Simulation summary

* Ca₂GeS₄ (space group Ama2, orthorhombic): r²SCAN shifted to the HSE06 gap a-axis refractive index at 589 nm 2.31, real part of the refractive index for E ∥ b at 589 nm 2.30, n (E ∥ c, λ = 589 nm) 2.36
* B₈O (space group Cm, monoclinic): r²SCAN shifted to the HSE06 gap refractive index at 3° from [001] at a wavelength of 589 nm 2.57, refractive index at 589 nm nearly normal to the bc plane 2.58, real part of the refractive index for E ∥ b at 589 nm 2.58
* Na₆OCl₄ (space group R3̄c, rhombohedral): r²SCAN shifted to the HSE06 gap real part of the refractive index at 589 nm with the electric field perpendicular to c 1.60, n (E ∥ c, λ = 589 nm) 1.59
* Nb₃SeBr₆Cl (space group P3m1, trigonal): r²SCAN+rVV10 shifted to the HSE06 gap real part of the refractive index at 589 nm with the electric field perpendicular to c 2.46, n (E ∥ c, λ = 589 nm) 3.01
* Nb₂Te₃O₁₁ (space group P2₁2₁2, orthorhombic): r²SCAN shifted to the HSE06 gap a-axis refractive index at 589 nm 2.13, real part of the refractive index for E ∥ b at 589 nm 2.22, n (E ∥ c, λ = 589 nm) 2.13
* NbSeBr (space group R3m, rhombohedral): r²SCAN shifted to the HSE06 gap real part of the refractive index at 589 nm with the electric field perpendicular to c 3.02, n (E ∥ c, λ = 589 nm) 2.87
* CrCsF₃ (space group I4/mcm, tetragonal): r²SCAN+U shifted to the HSE06 gap real part of the refractive index at 589 nm with the electric field perpendicular to c 1.61, n (E ∥ c, λ = 589 nm) 1.56
* MnGaTeO6 (space group C2/c): r²SCAN+U shifted to the HSE06 gap real part of the refractive index for E ∥ b at 589 nm 2.28, 589 nm refractive index along an indicatrix axis inclined at 28° to a 2.29, refractive index at 27° from [001] at a wavelength of 589 nm 2.34
* GeSb₄S₇ (space group P3̄m1, trigonal): r²SCAN+rVV10 shifted to the HSE06 gap real part of the refractive index at 589 nm with the electric field perpendicular to c 6.46, n (E ∥ c, λ = 589 nm) 4.61
* VZnNaCl₆ (space group P3̄1c, trigonal): r²SCAN+U shifted to the HSE06 gap real part of the refractive index at 589 nm with the electric field perpendicular to c 1.88, n (E ∥ c, λ = 589 nm) 1.83
* RhMnCsCl₆ (space group P312, trigonal): r²SCAN+U+rVV10 shifted to the HSE06 gap real part of the refractive index at 589 nm with the electric field perpendicular to c 1.87, n (E ∥ c, λ = 589 nm) 1.84
* SrGe7N10 (space group Pc): r²SCAN shifted to the HSE06 gap refractive index at 31° from [001] at a wavelength of 589 nm 2.10, real part of the refractive index for E ∥ b at 589 nm 2.12, 589 nm refractive index along an indicatrix axis inclined at 15° to a 2.13
* TaLi₃O₄ (space group Pmn2₁, orthorhombic): r²SCAN shifted to the HSE06 gap a-axis refractive index at 589 nm 1.79, real part of the refractive index for E ∥ b at 589 nm 1.80, n (E ∥ c, λ = 589 nm) 1.80
* SrCaGe (space group Pnma): r²SCAN shifted to the HSE06 gap a-axis refractive index at 589 nm 4.62, real part of the refractive index for E ∥ b at 589 nm 3.99, n (E ∥ c, λ = 589 nm) 4.40
* Li3RhH6 (space group Pnma): r²SCAN shifted to the HSE06 gap a-axis refractive index at 589 nm 2.10, real part of the refractive index for E ∥ b at 589 nm 2.12, n (E ∥ c, λ = 589 nm) 2.03
* NiNCl₂ (space group C2/m, monoclinic): r²SCAN+U+rVV10 shifted to the HSE06 gap a-axis refractive index at 589 nm 1.68, real part of the refractive index for E ∥ b at 589 nm 1.76, n (E ∥ c, λ = 589 nm) 1.80